Computed values

Cs2SnCl4Br2 (I4/mmm), (100) surface, 7.5 Å film by N12 => EA 4.19 eV
ordered AlSb0.5P0.5 (P-4m2) by B3LYP+SOC => theoretical E_gap 1.67 eV
lanthanum palladium gold arsenide (La2Pd3AuAs4) (P-4m2), Au_Pd[0] defect (4-fold site), vs. pure elements, 30 atoms/cell by PET-OMat-S (machine-learned potential) => formation energy E_f 0.67 eV
Sc-Ru-Ga compound Sc4Ru3Ga (R-3m), (10-10) surface, thickness t = 5.2 Å by HSE => workfunction 3.50 eV
Hf2TaS4Se2 (P3m1) by HSEsol => DOS near E_F (about ±0.4 eV) 0.228 states/eV per atom
Ta2Mo5 (R-3m), neutral Mo vacancy (next to 10 Mo and 4 Ta), 28-atom cell, Ta-rich by DFT-LDA (remark: doubtful: it includes the strain energy of another functional's geometry) => formation energy E_f 3.79 eV
cadmium gallium aluminum oxide (CdGa5Al5O16) (Cm), V_O[0] defect (site 12 of 12), vs. pure elements, 27 atoms/cell by DFT-LDA (remark: doubtful: it includes the strain energy of another functional's geometry) => formation energy E_f 5.32 eV
Hg2 S2 Te3 Zn3 (Imm2), (010) surface, thickness t = 6.4 Å by MS0 => theoretical E_gap 0.60 eV
chalcopyrite BeGeAs2 by r²SCAN => density 4.850 g cm⁻³, average nearest-neighbor distance ⟨d_NN⟩ 2.303 angstrom, unit cell dimension a 5.404 angstrom, length of lattice vector c 10.86 angstrom, average bond length from Be to its 4 closest atoms 2.259 angstrom
La2Zn3GaGe4 (C222), K substituting for La, 1 in 6 by GGA-PBEsol => unit cell dimension a 6.353 angstrom, b lattice parameter 6.338 angstrom, length of lattice vector c 9.828 angstrom, mean distance between the dopant and its 18 nearest neighbours 3.408 angstrom, relative change in volume per atom 0.443 %
Ca-Zn-Ga-Al compound Ca2ZnGa3Al4 (P-4m2), Cu_Ga defect (4-fold site), sublattice concentration 1/12 by r²SCAN => unit cell dimension a 4.211 angstrom, length of lattice vector c 11.01 angstrom, mean distance between the dopant and its 4 nearest neighbours 2.455 angstrom, relative change in volume per atom -1.089 %
Br1 Sb1 Sr2 (R-3m), (11-20) surface, thickness t = 11.9 Å by DFT-LDA => theoretical E_g^dir 0.557 eV
rubidium magnesium cadmium fluoride (Rb2MgCdF6) (P4/mmm), V_Cd[0] defect, vs. pure elements, 40 atoms/cell by MACE-MPA-0 (machine-learned potential) => formation energy E_f 6.40 eV
tungsten ruthenium boride (WRuB4) (P-6m2), (11-20) surface, thickness t = 8.7 Å by HSE => theoretical E_gap 0.00 eV
platinum nickel antimonide (PtNi12Sb3) (P4/mmm) by optB86b-vdW (remark: doubtful: it includes the strain energy of another functional's geometry) => E_f -0.12 eV atom⁻¹
niobium chromium phosphide (NbCrP) (P-62m) by r²SCAN => net spin moment 0.00 μ_B/atom